According to DFT (r2SCAN), YZr2In (Cmcm, no. 63) has an electrons per atom (filled shells, In 5p) of 2.6 and a band centre from the Fermi level (filled shells, In 5p) of -1.40 eV.

According to DFT (r2SCAN), Ca2Ni4GeP3 (P-4m2) has an electrons per atom (filled shells, Ni 3d) of 8.9, a band centre from the Fermi level (filled shells, Ni 3d) of -2.30 eV, an electrons per atom (filled shells, Ge 4s) of 1.6, a band centre from the Fermi level (filled shells, Ge 4s) of -9.09 eV, an electrons per atom (filled shells, Ge 4p) of 3.1 and a band centre from the Fermi level (filled shells, Ge 4p) of -3.97 eV.

According to DFT (r2SCAN), Ba2Ir3PdSb4 (P-4m2, no. 115) has an electrons per atom (filled shells, Ba 5p) of 6.0, a band centre from the Fermi level (filled shells, Ba 5p) of -13.26 eV, an electrons per atom (filled shells, Ir 5d) of 8.3, a band centre from the Fermi level (filled shells, Ir 5d) of -2.50 eV, an electrons per atom (filled shells, Pd 4d) of 9.4 and a band centre from the Fermi level (filled shells, Pd 4d) of -3.20 eV.

At the DFT (r2SCAN) level, Pd4PtIn5 (P4/mmm, no. 123) shows an electrons per atom (filled shells, In 5p) of 2.1 and a band centre from the Fermi level (filled shells, In 5p) of -4.07 eV.

At the DFT (r2SCAN) level, Ta4Nb5Pt2 (C2/m, no. 12) shows an electrons per atom (filled shells, Ta 5d) of 4.0, a band centre from the Fermi level (filled shells, Ta 5d) of -2.06 eV, an electrons per atom (filled shells, Nb 4d) of 4.3, a band centre from the Fermi level (filled shells, Nb 4d) of -2.13 eV, an electrons per atom (filled shells, Pt 5d) of 8.8 and a band centre from the Fermi level (filled shells, Pt 5d) of -4.31 eV.

At the DFT (r2SCAN) level, SrMnFeAs2 (I-4m2) shows an electrons per atom (filled shells, Mn 3d) of 5.7, a band centre from the Fermi level (filled shells, Mn 3d) of -2.87 eV, an electrons per atom (filled shells, Fe 3d) of 6.6, a band centre from the Fermi level (filled shells, Fe 3d) of -3.04 eV, an electrons per atom (filled shells, As 4s) of 1.7 and a band centre from the Fermi level (filled shells, As 4s) of -11.29 eV.

At the DFT (r2SCAN) level, Ca5MgZn4 (P4/mmm) shows an electrons per atom (filled shells, Zn 3d) of 10 and a band centre from the Fermi level (filled shells, Zn 3d) of -7.16 eV.

At the DFT (r2SCAN) level, SrPtGe2 (R-3m, no. 166) shows an electrons per atom (filled shells, Pt 5d) of 9.0, a band centre from the Fermi level (filled shells, Pt 5d) of -3.79 eV, an electrons per atom (filled shells, Ge 4s) of 1.6, a band centre from the Fermi level (filled shells, Ge 4s) of -8.54 eV, an electrons per atom (filled shells, Ge 4p) of 3.0 and a band centre from the Fermi level (filled shells, Ge 4p) of -3.10 eV.